| compound | system | functional | remark | Bader charge on O in the ground state [e] |
|---|---|---|---|---|
| dried amorphous SiO2 surface with strained, exposed Si and a free OH density of 1.4 nm⁻² | O atom (bonded to C, and to Si of the surface) of intact adsorbed butanal, adsorbate coverage of 0.69 per nm² | r2SCAN on r2SCAN+rVV10 geometries | one small patch, and a learned potential made the glass; the surface is metastable, as it has a lower form; at best metastable, as a reacted form is lower | -1.26 |